First-principles data

| formula | case | method | remark | smallest bonded Si–Co distance [Å] | largest bond length d(Si–Co) [Å] | length of the shortest silicon–silicon bond [Å] | longest Si–Si bond [Å] | substrate–adsorbate bond distance d(Si–O) [Å] |
|---|---|---|---|---|---|---|---|---|
| bare CoSi2(111), ending in a Si-Co-Si trilayer | surface Si atom (bonded to 3 Co and 2 Si, and to O of the adsorbate; 1.4 Å below the adsorbate-free surface's top heavy atom) beside reacted N2O (split into N2 (on Co) and O (on Si)), coverage 0.91 per nm² | r2SCAN+rVV10 | other products may be lower | 2.27 | 2.35 | 2.54 | 2.61 | 1.74 |